With DFT (LDA), we obtain for ZrMoIr6 (space group P4/mmm) a density of states within about 0.2 eV of the Fermi level of 0.440 states/eV per atom.
Calculations on monoclinic Si7C (space group Pm) with DFT (LDA) yield a density of states within about 0.2 eV of the Fermi level of 0.082 states/eV per atom.
With BEEF-vdW, we obtain for orthorhombic Rh2Ti (space group Cmmm) ((001)-plane biaxial strain: +0.5%) a density of states within about 0.2 eV of the Fermi level of 0.734 states/eV per atom, an energy relative to the unstrained cell of 0.541 meV/atom and a mean in-plane stress, positive in tension of 1.411 GPa.
With DFT-PBEsol, we obtain for tetragonal GaZn2La3 (space group P4/mmm) a density of states within about 0.2 eV of the Fermi level of 1.038 states/eV per atom, a shear modulus (Hill average) of 25.98 GPa, a Young's modulus (Hill average) of 67.08 GPa, an elastic constant C11 of 73.21 GPa, an elastic constant C12 of 42.58 GPa and an elastic constant C13 of 43.74 GPa.
Calculations on rhombohedral PtCuF6 (space group R-3) (+2% [0001] uniaxial strain, lateral dimensions fixed) with DFT-r2SCAN yield a density of states within about 0.2 eV of the Fermi level of 0.641 states/eV per atom, a spin polarisation near the Fermi level of -100 %, a largest spin moment on one atom of 0.794 μB, an energy relative to the unstrained cell of 1.410 meV/atom and a uniaxial stress, positive in tension of 1.953 GPa.
With r²SCAN+rVV10, we obtain for Cr2Ni (space group Fmmm) a density of states within about 0.2 eV of the Fermi level of 0.789 states/eV per atom and a mean Fermi velocity of 3.517 10⁵ m/s.
With rSCAN, we obtain for tetragonal Si5C (space group I-4m2) a density of states within about 0.2 eV of the Fermi level of 0.031 states/eV per atom.
Calculations on monoclinic ordered MoSe0.5Te1.5 (space group Pm) with r²SCAN+D3(BJ) yield a density of states within about 0.2 eV of the Fermi level of 0.244 states/eV per atom.
With SCAN, we obtain for cubic CuPdMgSi (space group F-43m) a density of states within about 0.2 eV of the Fermi level of 0.247 states/eV per atom and a mean Fermi velocity of 10.22 10⁵ m/s.
With DFT-r2SCAN, we obtain for rhombohedral BiZr2NaTe2 (space group R-3m) (under 3 GPa pressure) a density of states within about 0.2 eV of the Fermi level of 0.375 states/eV per atom.
Calculations on tetragonal Zn4HfY3 (space group P4/mmm) with DFT-HSE06 yield a density of states within about 0.2 eV of the Fermi level of 0.610 states/eV per atom.
With DFT (LDA), we obtain for WC-type NbN (space group P-6m2) (+1.5% shear strain between [11-20] and [1-100]) a density of states within about 0.2 eV of the Fermi level of 0.127 states/eV per atom.
With LDA (VWN), we obtain for tetragonal NiRh2Ta (space group P4/mmm) a density of states within about 0.2 eV of the Fermi level of 0.855 states/eV per atom and a mean Fermi velocity of 2.733 10⁵ m/s.
With WC, we obtain for orthorhombic CuCa (space group Cmcm) (same cell size and shape as CaAu) a density of states within about 0.2 eV of the Fermi level of 0.542 states/eV per atom and a mean Fermi velocity of 5.602 10⁵ m/s.
With DFT-PBEsol, we obtain for CaMgPd6 (space group P4/mmm) a density of states within about 0.2 eV of the Fermi level of 0.927 states/eV per atom, a shear modulus (Hill average) of 42.65 GPa, a Young's modulus (Hill average) of 115.6 GPa, an elastic constant C11 of 163.7 GPa, an elastic constant C12 of 116.6 GPa and an elastic constant C13 of 117.8 GPa.
With DFT-HSE06, we obtain for trigonal ZnLiCsF6 (space group P312) (same cell size and shape as CsLiHgF6) a density of states within about 0.2 eV of the Fermi level of 0.963 states/eV per atom.
Calculations on YCo2SiAs (space group I4mm) (on the lattice of YCo2SiP) with r²SCAN+rVV10 yield a density of states within about 0.2 eV of the Fermi level of 0.422 states/eV per atom, a spin polarisation near the Fermi level of 17.49 % and a largest spin moment on one atom of 0.715 μB.
With DFT (LDA), we obtain for Ti2WCu (space group Fm-3m) a density of states within about 0.2 eV of the Fermi level of 0.753 states/eV per atom and a mean Fermi velocity of 3.652 10⁵ m/s.
Calculations on monoclinic W2NbMoC2 (space group Pm) with HISS yield a density of states within about 0.2 eV of the Fermi level of 0.333 states/eV per atom.
With SOGGA, we obtain for orthorhombic Sn2CuAuPt4 (space group Amm2) (same cell size and shape as Ni4AuCuSn2) a density of states within about 0.2 eV of the Fermi level of 0.371 states/eV per atom.
With DFT-PBEsol, we obtain for monoclinic Pd5Ge (space group C2/m) a density of states within about 0.2 eV of the Fermi level of 0.635 states/eV per atom.
Calculations on trigonal Mo3SSe3Te2 (space group P3m1) with DFT-r2SCAN yield a density of states within about 0.2 eV of the Fermi level of 0.308 states/eV per atom.
Calculations on trigonal Mo4Ti2Nb3 (space group P-3m1) (same cell size and shape as Nb3W2Mo4) with MS-PBEl (remark: doubtful) yield a density of states within about 0.2 eV of the Fermi level of 1.062 states/eV per atom.
With mBEEF, we obtain for Ta2PdSi2 (space group Immm) (on the lattice of Zr2PdSi2) a density of states within about 0.2 eV of the Fermi level of 0.313 states/eV per atom.